DFT results

| crystal | symmetry | case | theory | remark | result |
|---|---|---|---|---|---|
| V3CrAl2C2 | P3m1 | - | LDA | - | N(E) within ~0.2 eV of E_F 0.597 states/eV per atom |
| Sn6AsTe3S2(010) slab | C2/m | thickness t = 19.1 Å | TM | - | N(E) within ~0.2 eV of E_F 0.322 states/eV per atom |
| Pt4Cu(100) slab | I4/m | thickness t = 9.1 Å | r²SCAN | - | N(E) within ~0.2 eV of E_F 1.388 states/eV per atom |
| Y2GeSb | - | thin (001)-oriented layer, roughly 8 angstroms thick, using the ordered phase's crystallographic axes | GAM | - | N(E) within ~0.2 eV of E_F 0.625 states/eV per atom |
| RhCu2In | I-4m2 | - | GAM | - | N(E) within ~0.2 eV of E_F 0.346 states/eV per atom; mean Fermi velocity ⟨v_F⟩ 7.393 10⁵ m/s |
| Y2C electride | R-3m | (10-11) surface, 15.2 Å film | MS-B86bl | - | N(E) within ~0.2 eV of E_F 0.818 states/eV per atom |
| IrRh2(001) slab | I4_1/amd | thickness t = 5.7 Å | r2SCAN+SOC | - | N(E) within ~0.2 eV of E_F 1.419 states/eV per atom |
| ordered W0.5Mo0.5Ge(11-20) slab | P-6m2 | thickness t = 6.3 Å | r2SCAN+SOC | - | N(E) within ~0.2 eV of E_F 0.573 states/eV per atom |
| HfPdSi(10-10) slab | P-62m | thickness t = 7.6 Å | r²SCAN | - | N(E) within ~0.2 eV of E_F 0.392 states/eV per atom |
| Mg2PtPd3 | Cmmm | (010) surface, 6.1 Å film | r2SCAN+SOC | - | N(E) within ~0.2 eV of E_F 0.735 states/eV per atom |
| V4Cr5(110) slab | I4/mmm | thickness t = 12.2 Å | LDA | - | N(E) within ~0.2 eV of E_F 0.920 states/eV per atom |
| PdAu2Zn6 | C2/m | - | PBEsol | - | N(E) within ~0.2 eV of E_F 0.204 states/eV per atom |
| Ca3Ga2Ge2(010) slab | Immm | thickness t = 11.1 Å | HSE06 | - | N(E) within ~0.2 eV of E_F 0.310 states/eV per atom |
| Co2ZnSi(110) slab | Fm-3m | thickness t = 7.9 Å | LDA | - | N(E) within ~0.2 eV of E_F 0.768 states/eV per atom |
| VCr2Mn(110) slab | F-43m | thickness t = 4.0 Å | r2SCAN+rVV10 | doubtful: the run may have ended in a false, metastable or unconverged electronic or spin state | N(E) within ~0.2 eV of E_F 0.956 states/eV per atom; DOS spin polarization near E_F -6.71 %; largest local magnetic moment (spin contribution) 3.949 Bohr magnetons |
| BaCuSn | C2/m | (110) surface, 8.3 Å film | LDA | - | N(E) within ~0.2 eV of E_F 0.803 states/eV per atom |
| CoGe(001) slab | Pnma | thickness t = 6.0 Å | optB86b-vdW | - | N(E) within ~0.2 eV of E_F 0.694 states/eV per atom |
| Y5PtS4(100) slab | I4/mmm | thickness t = 7.8 Å | PBEsol | - | N(E) within ~0.2 eV of E_F 0.639 states/eV per atom |
| YPd3Au4(100) slab | Immm | thickness t = 9.9 Å | PBEsol | - | N(E) within ~0.2 eV of E_F 0.380 states/eV per atom |
| Zr2TaGe6(001) slab | C222 | thickness t = 20.8 Å | PBEsol | - | N(E) within ~0.2 eV of E_F 0.374 states/eV per atom |
| NbNi2(001) slab | I4/mmm | thickness t = 7.8 Å | LDA | - | N(E) within ~0.2 eV of E_F 1.054 states/eV per atom |
| SrRuGa | - | (101) film, about 8 Å thick (on the ordered crystal's own axes), with Ge for the outermost Ga | MS-PBEl | - | N(E) within ~0.2 eV of E_F 0.805 states/eV per atom |
| Pd5Au2Zn2 | C2/m | (100) surface, 11.2 Å film | vdW-DF3-opt1 | - | N(E) within ~0.2 eV of E_F 0.529 states/eV per atom |
| MgZr4Rh5 | P4/mmm | - | r2SCAN+rVV10 | - | N(E) within ~0.2 eV of E_F 0.783 states/eV per atom |